{"compound": "Nb2C", "space_group": "P-3m1", "method": "BLYP", "DOS near E_F (about ±0.4 eV) [states/eV per atom]": 0.528}
{"compound": "Mo3S5Te", "space_group": "Cm", "method": "HISS", "computed E_g^dir [eV]": 2.160, "hole eff. mass (directional harmonic avg.) [m_0]": 0.833}
{"compound": "FeCo4PtNi6", "space_group": "Immm", "method": "DFT (PBEsol)", "DOS near E_F (about ±0.4 eV) [states/eV per atom]": 1.139, "spin polarization around the Fermi energy [%]": -63.93, "maximum local spin moment [μ_B]": 2.734, "mixing energy relative to FePt5Ni6 and FeCo5Ni6 in the Immm structure [meV atom⁻¹]": 6.037}
{"compound": "Sr2YScAu4Zn4", "space_group": "C2/m", "method": "r2SCAN meta-GGA", "formation energy per atom [eV/atom]": -0.67}